HSE06 ΔSCF predicts that an O atom (bonded to 4 Al at 1.84 to 1.90 Å; 4.4 Å from the defect's centre; 3.5 Å into the amorphous Al2O3 from the interface) at an O vacancy (charge +2; 5.1 Å into the amorphous Al2O3 from the interface) in a stack of all-amorphous HfO2-on-Al2O3 stack (remark: atoms' shifts narrowly missed their lab check; one small model of the interface; includes a wider rearrangement of the stack) has a ΔEB(O 1s) relative to the same atom in the defect-free system of 2.13 eV.
optB88-vdW on rev-vdW-DF2 geometries predicts that an ordered monolayer of the carboxylic acid C9H18O2 (R-COOH → RCOO* + H*, R = octyl, H* on a surface anion) on clean rutile TiO2(110) slab (3.49 molecules per nm², 2 per cell) (remark: this kind of calculation missed its lab check; sensitive to the slab's thickness; such changes were mostly too negative) has a Φ_coated − Φ_uncoated (step in E_vac at zero band bending) of -1.35 eV.